{"compound": "CaYCo4B4", "space_group": "P4/mmm", "method": "r2SCAN", "formation energy [eV atom⁻¹]": -0.43}
{"compound": "CuPt₂Li", "space_group": "P3̄m1", "method": "r2SCAN", "formation energy [eV atom⁻¹]": -0.39}